Simulation summary

RPBE run on NbSi2 (P6222), interstitial H next to a vacancy of Nb (remark: not checked against measurements) finished: E_f − E_f,min for H sites, Nb-rich limit bounded by zero native defect formation energy = 3.87 eV, E_f − E_f,min for H sites, Si-rich limit bounded by zero native defect formation energy = 0.00 eV, defect formation energy relative to the lowest-energy H site, with chemical potentials halfway between their extremes = 1.77 eV